First-principles data

α-cristobalite SiO2(101) with 4.9 single silanols per nm², band of the bend of OH bonded to Si (mixed with the Si-O stretch of OH bonded to Si; motion of the slab's own bonds; 3 modes per cell) at the reacting site before the step O-H* + Si(nPr)(OMe)3 → O-Si(nPr)(OMe)2* + MeOH, 1.6 nm² cell by PBEsol (remark: not checked against measurements) -> IR band intensity per simulation cell (electric field along the surface normal) 29 km/mol